Calculations on a (100)-oriented surface of aluminium orthovanadate [I$\bar{4}$] (alt. termination) with r2SCAN (remark: may be polar) yield a surface energy of 1.71 J/m².
Calculations on a (101)-oriented surface of Ca$_{3}$DyAlTi$_{3}$O$_{12}$ [Pc] with r2SCAN yield a surface energy of 1.41 J/m².
With r2SCAN+rVV10, we obtain for a (010)-oriented surface of CsCuTe$_{3}$ [C2/c] a surface energy of 0.23 J/m².
Calculations on a (111)-oriented surface of VMo [Fd$\bar{3}$m] with r2SCAN yield a surface energy of 3.17 J/m².
Calculations on a (100)-oriented surface of NaMoSi$_{2}$O$_{6}$ [P$\bar{1}$] with r2SCAN yield a surface energy of 1.34 J/m².
Calculations on a (001)-oriented surface of Sr$_{8}$Ru$_{4}$WTeO$_{24}$ [P2/m] with r2SCAN yield a surface energy of 0.68 J/m².
Calculations on a (110)-oriented surface of SrLa$_{5}$Ni$_{2}$N$_{6}$ [P4/mmm] with r2SCAN yield a surface energy of 0.77 J/m².
Calculations on a (21$\bar{3}$1)-oriented surface of Co$_{3}$Pd$_{3}$GeSi$_{2}$ [P$\bar{6}$2m] with r2SCAN yield a surface energy of 1.54 J/m².
Calculations on a (111)-oriented surface of Hf$_{3}$P$_{4}$ [I$\bar{4}$3d] with r2SCAN yield a surface energy of 1.16 J/m².
With r2SCAN, we obtain for the (11-20) surface of Li2Hf2IrPtAlSn [R3m] a surface energy of 1.81 J/m².
Calculations on the (110) surface of YMnScS4 [Imma] with r2SCAN yield a surface energy of 0.58 J/m².
Calculations on a (111)-oriented surface of cubic potassium hexahydridosilicate with r2SCAN yield a surface energy of 0.17 J/m².